* (100)-oriented orthorhombic ordered Mn$_2$Ga$_{0.5}$Al$_{0.5}$ surface (space group Cmmm, no. 65), film thickness 3.9 Å: SevenNet-l3i5 (machine-learned potential) surface energy 1.57 J/m2
* (100)-oriented tetragonal BaAl$_2$S$_4$ surface (space group P4/nbm, no. 125), film thickness 3.8 Å: r2SCAN+SOC (remark: doubtful: it includes the strain energy of another functional's geometry) surface energy 0.30 J/m2
* (110)-oriented cubic MgPd$_2$Ga surface (space group Fm$\bar{3}$m, no. 225), film thickness 6.5 Å: PBEsol surface energy 1.18 J/m2
* (11$\bar{2}$0)-oriented trigonal Ni$_2$AgIn$_2$ surface (space group P$\bar{3}$m1, no. 164), film thickness 8.6 Å: HSE06 (remark: doubtful: it includes the strain energy of another functional's geometry) surface energy 1.03 J/m2
* Zr3RhPd2Al3 (space group P-62m), (10-10) surface, 18.5 Å film: r2SCAN+rVV10 (remark: doubtful: it includes the strain energy of another functional's geometry) surface energy 2.24 J/m2
* (110)-oriented cubic UCo surface (space group I2$_1$3, no. 199), film thickness 8.8 Å: PBEsol surface energy 2.25 J/m2
* (110)-oriented tetragonal TiAuAl surface (space group I4mm, no. 107), film thickness 10.4 Å: r2SCAN+rVV10 (remark: doubtful: it includes the strain energy of another functional's geometry) surface energy 1.76 J/m2
* SrNi2Ga2 (space group P4/nmm), (100) surface, 8.4 Å film: r2SCAN surface energy 1.08 J/m2